formula & case & functional & remark & minimum Ni-Al distance from the solute [angstrom] & atoms-in-molecules (AIM) charge of the Ni solute atom [e] & nickel solute atomic volume from Voronoi analysis [Å3] \\
\hline
Ni at the Σ3 symmetric tilt boundary with (112) boundary plane and [1-10] tilt axis in fcc Al & most stable site, one solute atom per 0.78 nm² & DFT (r2SCAN) & may depend on the cell's size & 2.32 & -3.82 & 12.2 \\